* α-cristobalite SiO2(101) with 4.9 single silanols per nm², reaction O-Ta(NtBu)(NMe2)2* + NH3 → O-Ta(NtBu)(NH2)(NMe2)* + HNMe2 (co-reactant's ligand exchange; following O-H* + Ta(NtBu)(NMe2)3 → O-Ta(NtBu)(NMe2)2* + HNMe2; the grafted Ta is bonded to one O of the surface), 1.63 nm² cell: r²SCAN+rVV10 highest occupied orbital energy E_HOMO of the reacted slab (vacuum level at zero, any gaseous product desorbed) -5.74 eV, E_LUMO − E_vac of the slab after reaction, with any gaseous byproduct removed -1.09 eV, outward dipole moment change Δμ per cell after the reaction step, relative to the surface before it, excluding any gas-phase product 0.04 e Å
* Ge(110), with one H on each top Ge atom, etch step (*Ge)(*GeH)GeF2 + HF(g) → (*GeH)GeF3 + *GeH (HF breaking the Ge-Ge back bond; once the site has reacted with 1 HF), 1.36 nm² cell: r²SCAN+rVV10 (remark: its k-points omit Γ, so the gap may be too wide) highest occupied level of the slab relative to the vacuum level before reaction -5.24 eV, position of the slab's lowest empty level prior to reaction, with the vacuum level set to zero -3.19 eV
* β-Si3N4(0001) terminated with 6.0 NH2 and 6.0 NH groups per nm², reaction Ga-N-H* + AlCl3 → Ga-N-AlCl2* + HCl (next cycle's ligand exchange; following N-H* + GaMe3 → N-GaMe2* + CH4 and then N-GaMe2* + NH3 → N-GaMe(NH2)* + CH4 and then N-GaMe(NH2)* + NH3 → N-Ga(NH2)2* + CH4; the grafted Ga is bonded to one N and one NH2 of the surface), 1.50 nm² surface cell: r²SCAN+rVV10 highest occupied level of the slab relative to the vacuum level before the reaction -4.48 eV, slab ε_LUMO referenced to the vacuum level (before reaction) -0.73 eV
* 4H-SiC(0001) slab whose top-layer Si atoms are each capped with a single H, etch step (*C)3Si• + HF(g) → (*C)3SiF + H(g) (the dangling bond taking F from HF), 0.98 nm² supercell: r²SCAN+rVV10 (remark: on the hexagonally stacked one of this polytype's two terraces) highest occupied level of the slab relative to the vacuum level before reaction -5.37 eV, position of the slab's lowest empty level prior to reaction, with the vacuum level set to zero -3.63 eV, Δμ_⊥ per cell (initial surface → TS, outward positive) -0.08 e Å
* hydroxylated α-Al2O3(0001), with 15.3 bridging OH per nm², reaction O-H* + Zr(OMe)4 → O-Zr(OMe)3* + MeOH (first ligand exchange), 1.37 nm² cell: r²SCAN+rVV10 highest occupied orbital energy E_HOMO of the reacted slab (vacuum level at zero, any gaseous product desorbed) -5.97 eV, E_LUMO − E_vac of the slab after reaction, with any gaseous byproduct removed -0.89 eV, outward dipole moment change Δμ per cell after the reaction step, relative to the surface before it, excluding any gas-phase product -0.44 e Å
* Si(100)-(2×1), with one F on each dimer atom, etch step (*Si)SiF3 + Br2(g) → *SiBr + SiBrF3(g) (Br2 breaking the last Si-Si back bond; once the site has reacted with 2 F2), 1.18 nm² cell: r²SCAN+rVV10 (remark: its k-points omit Γ, so the gap may be too wide) highest occupied level of the slab relative to the vacuum level before reaction -6.89 eV, position of the slab's lowest empty level prior to reaction, with the vacuum level set to zero -5.26 eV
* hydroxylated monoclinic ZrO2(-111), with 2.3 terminal OH, 2.3 bridging OH and 2.3 H2O per nm², reaction O-H* + Si2Cl6 → O-Si(SiCl3)Cl2* + HCl (first ligand exchange; SiCl3 = trichlorosilyl), 1.33 nm² cell: r²SCAN+rVV10 highest occupied level of the slab relative to the vacuum level before the reaction -6.65 eV, slab ε_LUMO referenced to the vacuum level (before reaction) -2.17 eV